At the HSE06 level, the (110) surface plane of Sc5Ru4In [P4/mmm] (4.5 Å thick film) shows a workfunction of 3.5 eV.

As measured, Fe0.6Ni0.4 (alloy, Fm-3m) has an ordered moment of 2.44 μB (polycrystal, for Fe, 298 K, disordered, neutron scattering). At the LDA level, Fe3Ni2 [Pmna] shows a density of states within about 0.2 eV of the Fermi energy of 0.934 states/eV per atom, a spin polarisation near the Fermi level of -55.10 % and a max. atomic spin moment m_s of 2.555 Bohr magnetons.

At the PBEsol level, the neutral iron vacancy (site 1 of 4) in Fe13Co3 [P4/mmm] (32-atom host supercell, Fe-rich regime) shows an energy of formation of 2.1 eV.

According to PBEsol, the (010) surface plane of MoIr5 [C2/m] (5.8 Å thick film) has a surface formation energy of 3.5 J m⁻².

In the lab, Si0.5Ge0.5 (alloy, amorphous) shows an optical gap of 1.45 eV (film, hydrogenated a-Si,Ge:H, about 50 at.% Ge, glow discharge, Tauc plot). According to r²SCAN, zinc-blende SiGe [F-43m] has a theoretical max. energy gap near E_F of 0.771 eV and a theoretical HOMO-LUMO energy gap ΔE_HL of 0.771 eV.

According to mBEEF, the neutral gold vacancy (4-fold site) in Sr3Mg2Au4Ga2 [P-3m1] (33 atoms per supercell) has a density of states within about 0.4 eV of the Fermi energy of 0.514 states/eV per atom.

According to r²SCAN, the (010) surface plane of GeSi3C3Sn [Amm2] (17.2 Å thick film) has a workfunction of 4.9 eV.

According to PBEsol, sodium tellurite [P21/c] has a theoretical max. energy gap near E_F of 3.083 eV and a theoretical HOMO-LUMO energy gap ΔE_HL of 3.083 eV.

At the r²SCAN level, the neutral germanium vacancy in ScRu2Ge2 [I4/mmm] (25 atoms per supercell) shows a density of states within about 0.4 eV of the Fermi energy of 0.533 states/eV per atom.

At the r²SCAN level, neutral boron in an interstitial position in CaPdGa2Ge [I4mm] (25 atoms per supercell) shows a density of states within about 0.4 eV of the Fermi energy of 0.237 states/eV per atom.

According to PET-OMAD-S (machine-learned potential), Nb2VAu2 [I4/mmm] (remark: without LO-TO splitting) has a highest-frequency Γ mode without LO–TO splitting of 282 cm-1.

At the r2SCAN+SOC level, a substitutional molybdenum impurity at the titanium site in Ti3Ni [Pm-3n] (substitution level 1/24) shows a density of states within about 0.4 eV of the Fermi energy of 1.166 states/eV per atom.